Computed values

## ordered Sr₀.₂₅Ca₀.₇₅Cl₂ (Pm3̄m, #221)
PET-OMat-S (machine-learned potential) results
atomic volume: 26.5 Å3/atom

## GeNa₂Te₄Zn (I4̄, #82)
HISS+SOC results
atomic volume: 33.6 Å3/atom

## NO₂SrTa (P4mm, #99)
SevenNet-0+D3(BJ) (machine-learned potential) results
remark: without LO-TO splitting
highest Γ-point phonon frequency: 638 cm-1

## Se₂TeY₂ (P3̄m1, #164)
MACE-MPA-0 (machine-learned potential) results
minimum optical phonon frequency ω_min at the Γ point (imaginary modes negative): 66.62 cm-1

## SnTa (I4/mmm, #139)
PET-OMat-S (machine-learned potential) results
atomic volume: 22.9 Å3/atom

## AlPtRuTi (F4̄3m, #216)
r2SCAN+SOC results
density of states within about 0.2 eV of the Fermi energy: 0.824 states/eV per atom

## CdSiCl6 (R-3)
DFT-LDA results
remark: doubtful: it includes the strain energy of another functional's geometry
E_f: -1.19 eV per atom

## BiCd₂O₆Sc (R3, #146), at the lattice parameters of ScZn₂BiO₆
r2SCAN+D3(BJ)-ATM results
static εr: 14.6

## CoGaMg (I4mm, #107), at the lattice parameters of MgRuGa
SevenNet-0 (machine-learned potential) results
remark: without LO-TO splitting
highest Γ-point phonon frequency: 287 cm-1

## Cr₂MoRu (R3̄m, #166)
AM05 results
remark: doubtful: it includes the strain energy of another functional's geometry
E_f: 0.17 eV per atom

## C₂NV₃ (Immm, #71), biaxially strained by +1.5% in the (001) plane
r2SCAN meta-GGA results
density of states within about 0.2 eV of the Fermi energy: 0.634 states/eV per atom
E_strain: 8.044 meV atom⁻¹
average in-plane stress (σxx + σyy)/2 (tensile > 0): 9.640 GPa

## AgCuMg (P4/nmm, #129)
r2SCAN+SOC results
density of states within about 0.2 eV of the Fermi energy: 0.297 states/eV per atom

## CdSe (P4₂/mnm, #136)
LDA (VWN) results
calculated lowest direct bandgap: 0.455 eV
experiment: CdSe (hexagonal, P63mc): band gap 1.75 eV (293 K)

## ordered Mg₀.₅Zn₀.₅Se (R3m, #160)
revTPSS results
hole effective mass (harmonic mean over directions): 0.344 m₀

## BiBr₄HgSnTl (Cm, #8)
r2SCAN meta-GGA results
calculated lowest direct bandgap: 0.984 eV

## OY₃Zr (Pm3̄m, #221)
r2SCAN meta-GGA results
Poisson's ratio νH in the Hill approximation: 0.325

## LiNaSSeZn (Cm, #8)
HSE06 hybrid DFT results
vL (polycrystal): 4.416 km/s
transverse sound velocity vt of the polycrystalline aggregate: 2.522 km/s
elastic Debye temperature θD: 308.6 K

## NbRuVW (F4̄3m, #216)
r2SCAN meta-GGA results
Poisson's ratio νH in the Hill approximation: 0.301
vL (polycrystal): 5.902 km/s
transverse sound velocity vt of the polycrystalline aggregate: 3.147 km/s
elastic Debye temperature θD: 423.7 K

## YAgGa (P-6m2)
PET-OMAD-S (machine-learned potential) results
shear modulus (VRH average): 39.87 GPa
VRH-averaged elastic modulus E: 102.0 GPa
elastic stiffness coefficient c11: 157.9 GPa
elastic stiffness coefficient c12: 59.50 GPa
elastic stiffness coefficient c13: 45.84 GPa
elastic stiffness coefficient c33: 98.63 GPa

## K2NaAs (F-43m)
DFT-LDA results
atomic volume: 26.5 Å3/atom

## ordered In₀.₅Ga₀.₅S (Cm, #8), at the lattice parameters of InGaSe₂
HSE06+D3(BJ) results
calculated bandgap energy: 2.07 eV

## C₂Hf₂NNb (I4mm, #107), at the lattice parameters of Hf₂ZrC₂N
r2SCAN meta-GGA results
(ρλ)_c: 18.77 10⁻¹⁶ Ω m²

## Pb₃SeSnTe₃ (R3m, #160)
PBE0-1/3 results
calculated bandgap energy: 1.45 eV

## AsPd₅Zr (P4/mmm, #123)
PET-OMat-S (machine-learned potential) results
minimum optical phonon frequency ω_min at the Γ point (imaginary modes negative): 98.30 cm-1